DFT results

Q: What does r²SCAN give for Tm2MgC (R-3m) (remark: 4f moments left out; the magnetic order is undecided)?
A: The magnetic moment is 0.15 Bohr magnetons per atom.

Task: estimate the r²SCAN+rVV10 result for CdMg₂Te₅Zn₂ (C2, No. 5).
Answer: shear modulus 17 GPa and E-modulus 45 GPa

Task: estimate the r²SCAN result for the (201) surface of diniobium trioxide (Nb₂O₃) (C2/c, No. 15).
Answer: electron work function 4.49 eV

Q: What does HSE06 give for Tl2MgCl4 (Cmce)?
A: The calculated band gap is 4.84 eV.

Task: estimate the HSE06+D3 result for aluminium monoselenide (AlSe) (P6₃/mmc, No. 194).
Answer: magnetic moment 0.00 Bohr magnetons per atom

Q: What does r²SCAN give for NdO₈P₂Sc (I4̄m2, No. 119)?
A: The phonon thermal conductivity κ_ph in the direction where it is highest, from the Boltzmann equation with r2SCAN at room temperature is 4.13 W/(m K).

Task: estimate the r²SCAN, intrinsic part, bands filled at 300 K result for Rh₂Sr₂Zn (Immm, No. 71).
Answer: SHC for spin along the spin-current direction (r2SCAN) 183 ħ/e S/cm and spin Hall conductivity (r2SCAN) 272 ħ/e S/cm

Task: estimate the the Boltzmann equation for a metal (on r²SCAN's electron-phonon coupling, with PBEsol's spin-orbit correction) result for YHf4N5 (I4/m).
Answer: electronic mean free path ℓ at room temperature from r²SCAN, with any spin–orbit coupling correction included 5.2 nm, resistivity due to phonon scattering at room temperature, calculated with the r2SCAN functional and any correction for spin-orbit interaction 18.05 μΩ-cm, r2SCAN square-wire resistivity ρ (w = 8 nm, T = 300 K, any SOC correction included) 25.6 μΩ-cm, Drude relaxation time at room temperature 4.9 fs, r2SCAN electrical resistivity anisotropy ratio (max/min, including any SOC correction) 1.00 and ρ_ph(300 K) along the best-conducting direction (r2SCAN, SOC-corrected where applicable) 18.03 μΩ-cm

Task: estimate the r²SCAN result for C40 tantalum digermanide.
Answer: degree of current spin polarization (negative when minority-spin dominated) 0.00 %, lowest intraband plasma frequency over all polarization directions 3.82 eV, largest principal value of the plasma frequency tensor 3.88 eV, ρλ 17.4 10⁻¹⁶ Ω m², resistivity × electron MFP, best axis 16.4 10⁻¹⁶ Ω m² and ρ × λ (worst-case axis) 19.8 10⁻¹⁶ Ω m²

Q: What does Meep, on r²SCAN give for Sc7NCl12 (R-3)?
A: The wire-grid polarizer extinction ratio at 248 nm is 3.3 dB and the wire-grid polarizer transmittance at 248 nm is 87 %.

Q: What does PBEsol give for CuLi₂Sb (F4̄3m, No. 216)?
A: The shear modulus is 39 GPa and the E-modulus is 97 GPa.

Q: What does r²SCAN give for the (015) surface of CuSi (Immm, No. 71) (remark: perhaps lowered by a distortion)?
A: The surface formation energy is 0.99 J/m^2.

Q: What does r²SCAN give for the (113) surface of CuGa₃Mg₃ (C2/m, No. 12)?
A: The surface formation energy is 0.86 J/m^2.

Task: estimate the r²SCAN result for Ru₃Ta (P6̄m2, No. 187).
Answer: shear modulus 60 GPa and E-modulus 169 GPa

Task: estimate the r²SCAN result for BaIn₂P₂ (P2₁/m, No. 11).
Answer: shear modulus 29 GPa and E-modulus 71 GPa

Task: estimate the r²SCAN+rVV10, averaged at 300 K result for Ga₂MgS₂Se₂ (R3̄m, No. 166).
Answer: mean hole effective mass m_h* 2.59 m0